FeNi [Pmmn] was studied in r²SCAN, where its reflectivity at 450 nm equals 61 %, its reflectivity at 550 nm equals 60 %, its reflectivity at 633 nm equals 61 % and its reflectivity at 650 nm equals 61 %.
Nb2VSi6 [C222] was studied in r²SCAN, where its reflectivity at 450 nm equals 50 %, its reflectivity at 550 nm equals 52 %, its reflectivity at 633 nm equals 51 % and its reflectivity at 650 nm equals 51 %.
Within r²SCAN, Ti [Ibam] is found to have a reflectivity at 450 nm of 58 %, a reflectivity at 550 nm of 60 %, a reflectivity at 633 nm of 60 % and a reflectivity at 650 nm of 61 %.
Rh3Te4 [C2/m] was studied in r²SCAN, where its reflectivity at 450 nm equals 45 %, its reflectivity at 550 nm equals 48 %, its reflectivity at 633 nm equals 54 % and its reflectivity at 650 nm equals 55 %.
Within r²SCAN, ZnAuRhHf [I-4m2] is found to have a reflectivity at 450 nm of 47 %, a reflectivity at 550 nm of 56 %, a reflectivity at 633 nm of 55 % and a reflectivity at 650 nm of 55 %.
Ga4Cu3IrSr2 [P-4m2] was studied in r²SCAN, where its reflectivity at 450 nm equals 58 %, its reflectivity at 550 nm equals 65 %, its reflectivity at 633 nm equals 70 % and its reflectivity at 650 nm equals 71 %.
Sr2Pt5Cu5 [Pmmm] was studied in r²SCAN, where its reflectivity at 450 nm equals 57 %, its reflectivity at 550 nm equals 61 %, its reflectivity at 633 nm equals 61 % and its reflectivity at 650 nm equals 61 %.
Within r²SCAN, ZnRu4Ti5 [P4/mmm] is found to have a reflectivity at 450 nm of 60 %, a reflectivity at 550 nm of 58 %, a reflectivity at 633 nm of 58 % and a reflectivity at 650 nm of 57 %.
Within r²SCAN, ZrRhPtZn [I-4m2] is found to have a reflectivity at 450 nm of 50 %, a reflectivity at 550 nm of 50 %, a reflectivity at 633 nm of 52 % and a reflectivity at 650 nm of 52 %.
Within r²SCAN, NiAs-type PbPt is found to have a reflectivity at 450 nm of 55 %, a reflectivity at 550 nm of 61 %, a reflectivity at 633 nm of 67 % and a reflectivity at 650 nm of 68 %.
Within r²SCAN, MgZr3Cu4 [I4/mmm] is found to have a reflectivity at 450 nm of 44 %, a reflectivity at 550 nm of 46 %, a reflectivity at 633 nm of 45 % and a reflectivity at 650 nm of 47 %.
Within r²SCAN, AgPdSrAs2 [P4/nmm] is found to have a reflectivity at 450 nm of 28 %, a reflectivity at 550 nm of 35 %, a reflectivity at 633 nm of 52 % and a reflectivity at 650 nm of 55 %.
Au2PdLa3 [Cmmm] was studied in r²SCAN, where its reflectivity at 450 nm equals 42 %, its reflectivity at 550 nm equals 58 %, its reflectivity at 633 nm equals 50 % and its reflectivity at 650 nm equals 50 %.
Pt6RhW [I4/mmm] was studied in r²SCAN, where its reflectivity at 450 nm equals 66 %, its reflectivity at 550 nm equals 70 %, its reflectivity at 633 nm equals 71 % and its reflectivity at 650 nm equals 71 %.
Mo3V2TiB4 [Amm2] was studied in r²SCAN, where its reflectivity at 450 nm equals 52 %, its reflectivity at 550 nm equals 55 %, its reflectivity at 633 nm equals 57 % and its reflectivity at 650 nm equals 57 %.
V2Co9Pd [P4/mmm] was studied in r²SCAN, where its reflectivity at 450 nm equals 63 %, its reflectivity at 550 nm equals 64 %, its reflectivity at 633 nm equals 66 % and its reflectivity at 650 nm equals 66 %.